{"compound": "cubic Tb4CoAg", "space_group": "No. 216", "method": "r2SCAN", "mean atomic volume [Å³ per atom]": 24.3}
{"compound": "tetragonal CuPN2", "space_group": "No. 122", "system": "(213) face", "method": "r2SCAN", "remark": "may be polar", "surface energy σ [J m⁻²]": 1.61}
{"compound": "rhombohedral MgCoF6", "space_group": "No. 148", "method": "r2SCAN", "compression modulus [GPa]": 24}
{"compound": "Ti4MoTe4", "space_group": "I4/m", "method": "PBEsol", "shear modulus G [GPa]": 46, "Young's modulus [GPa]": 115}
{"compound": "monoclinic RbHoBr4", "space_group": "No. 15", "system": "(331) face", "method": "r2SCAN+rVV10", "surface energy σ [J m⁻²]": 0.15}
{"compound": "triclinic CsSbAsS4", "space_group": "No. 2", "system": "(011) face", "method": "r2SCAN+rVV10", "surface energy σ [J m⁻²]": 0.21}
{"compound": "DyTiSbO6", "space_group": "P312", "method": "r2SCAN", "shear modulus G [GPa]": 77, "Young's modulus [GPa]": 201}
{"compound": "monoclinic Ni2GaS3", "space_group": "No. 9", "method": "r2SCAN", "compression modulus [GPa]": 76}
{"compound": "monoclinic NiIr3Si2", "space_group": "No. 11", "system": "(001) face, no spin", "method": "r2SCAN", "work function Φ [eV]": 4.98}
{"compound": "monoclinic Sn5Se6", "space_group": "No. 12", "method": "r2SCAN+rVV10", "mean atomic volume [Å³ per atom]": 27.0}
{"compound": "Ti5GaSb3", "space_group": "P63/mcm", "system": "(10-10) surface", "method": "r2SCAN", "surface energy σ [J m⁻²]": 1.18}
{"compound": "tetragonal Ca2CdN2", "space_group": "No. 139", "method": "r2SCAN", "E_f [eV per atom]": -0.68}